First-principles data

NiCoGe2Si2 (R-3m, rhombohedral) was studied in PET-OMat-S (machine-learned potential), where its VRH shear modulus G equals 39.92 GPa, its Hill-averaged Young's modulus equals 109.4 GPa, its C11 equals 194.7 GPa, its C12 equals 109.8 GPa, its C13 equals 116.1 GPa and its C33 equals 187.0 GPa. Na5PS (P4/mmm, tetragonal) was studied in PBEsol, where its VRH shear modulus G equals 19.49 GPa, its Hill-averaged Young's modulus equals 47.66 GPa, its C11 equals 61.49 GPa, its C12 equals 6.40 GPa and its C13 equals 19.83 GPa. the Ta-Rh-Ni-Mn compound TaRhNiMn (I-4m2, tetragonal) was studied in MACE-MPA-0 (machine-learned potential) (remark: not the ground state), where its VRH shear modulus G equals 76.70 GPa, its Hill-averaged Young's modulus equals 201.4 GPa, its C11 equals 221.0 GPa, its C12 equals 128.8 GPa, its C13 equals 165.0 GPa and its C33 equals 300.9 GPa. Within PET-OMAD-S (machine-learned potential), D03 YMg3 is found to have a VRH shear modulus G of 23.36 GPa, a Hill-averaged Young's modulus of 58.40 GPa, a C11 of 52.91 GPa, a C12 of 31.94 GPa, a C44 of 39.61 GPa and a Poisson's ratio (Hill) of 0.250. Mg2KGaS4 (I-42m) was studied in PBEsol, where its VRH shear modulus G equals 16.58 GPa, its Hill-averaged Young's modulus equals 43.84 GPa, its C11 equals 103.2 GPa, its C12 equals 45.79 GPa and its C13 equals 34.79 GPa. LuScCu2O4 (lutetium scandium copper oxide) (P-3m1, trigonal) was studied in MACE-MPA-0+D3(BJ) (machine-learned potential), where its VRH shear modulus G equals 34.15 GPa, its Hill-averaged Young's modulus equals 94.61 GPa, its C11 equals 209.6 GPa, its C12 equals 75.02 GPa, its C13 equals 94.14 GPa and its C33 equals 322.6 GPa. Fe4Co2Al3Si3 (iron cobalt aluminum silicide) (Imm2, orthorhombic) was studied in MACE-MPA-0 (machine-learned potential), where its VRH shear modulus G equals 134.4 GPa, its Hill-averaged Young's modulus equals 342.8 GPa, its largest normal-mode wavenumber at the simulation cell's Brillouin-zone center equals 390.2 cm^-1, its formation energy referenced to the Fm-3m phases of Co2AlSi and Fe2AlSi equals -23.51 meV per atom, its Poisson's ratio (Hill) equals 0.276 and its polycrystalline longitudinal elastic wave velocity v_l equals 8.172 km/s. Within PET-OMAD-S (machine-learned potential), the Ru-Cu-Al compound RuCuAl6 (Cmmm, orthorhombic) is found to have a VRH shear modulus G of 31.36 GPa, a Hill-averaged Young's modulus of 85.14 GPa, a Poisson's ratio (Hill) of 0.357, a polycrystalline longitudinal elastic wave velocity v_l of 5.546 km/s, a v_t (polycrystal) of 2.614 km/s and an elastic Debye temperature θ_D of 357.0 K. Within PET-OMat-S (machine-learned potential), the Sc-Rh-Cu compound ScRh2Cu (P4/mmm, tetragonal) is found to have a VRH shear modulus G of 55.46 GPa, a Hill-averaged Young's modulus of 148.3 GPa, a C11 of 207.2 GPa, a C12 of 112.0 GPa, a C13 of 137.2 GPa and a C33 of 181.7 GPa. CsSbTe2 (R3m, rhombohedral) was studied in PET-MAD-S 1.6 (machine-learned potential), where its VRH shear modulus G equals 12.37 GPa, its Hill-averaged Young's modulus equals 31.75 GPa, its C11 equals 35.77 GPa, its C12 equals 15.96 GPa, its C13 equals 17.69 GPa and its C33 equals 48.13 GPa. GdSnO (P4/nmm) was studied in MACE-MPA-0 (machine-learned potential), where its VRH shear modulus G equals 29.36 GPa, its Hill-averaged Young's modulus equals 77.74 GPa, its C11 equals 113.7 GPa, its C12 equals 54.77 GPa, its C13 equals 48.13 GPa and its C33 equals 133.3 GPa. InGa6Sb7 (R3m) was studied in PBEsol, where its VRH shear modulus G equals 27.95 GPa, its Hill-averaged Young's modulus equals 70.61 GPa, its C11 equals 90.18 GPa, its C12 equals 30.95 GPa, its C13 equals 26.80 GPa and its C33 equals 97.89 GPa. AlIn4Sb3As2 (Imm2, orthorhombic) was studied in SevenNet-0 (machine-learned potential), where its VRH shear modulus G equals 13.91 GPa, its Hill-averaged Young's modulus equals 37.55 GPa, its Poisson's ratio (Hill) equals 0.349, its theoretical Vickers hardness (H_v, empirical model) equals 2.101 GPa, its polycrystalline longitudinal elastic wave velocity v_l equals 3.426 km/s and its v_t (polycrystal) equals 1.648 km/s. Within MACE-MPA-0 (machine-learned potential), Hf2Nb2N3 (Imm2) is found to have a VRH shear modulus G of 112.6 GPa, a Hill-averaged Young's modulus of 295.4 GPa, a Poisson's ratio (Hill) of 0.312, a polycrystalline longitudinal elastic wave velocity v_l of 6.132 km/s, a v_t (polycrystal) of 3.205 km/s and an elastic Debye temperature θ_D of 458.1 K. CaYbCo4Ge4 (calcium ytterbium cobalt germanide) (Cmmm, orthorhombic) was studied in MACE-MPA-0 (machine-learned potential), where its VRH shear modulus G equals 56.26 GPa, its Hill-averaged Young's modulus equals 143.4 GPa, its largest normal-mode wavenumber at the simulation cell's Brillouin-zone center equals 274.2 cm^-1, its formation energy referenced to the I4/mmm phases of YbCo2Ge2 and CaCo2Ge2 equals -3.065 meV per atom, its Poisson's ratio (Hill) equals 0.275 and its polycrystalline longitudinal elastic wave velocity v_l equals 4.895 km/s. Within MACE-MPA-0 (machine-learned potential), MgYLa2O (magnesium yttrium lanthanum oxide) (P4/mmm, tetragonal) is found to have a VRH shear modulus G of 31.00 GPa, a Hill-averaged Young's modulus of 78.04 GPa, a C11 of 86.84 GPa, a C12 of 21.13 GPa, a C13 of 44.88 GPa and a C33 of 101.3 GPa.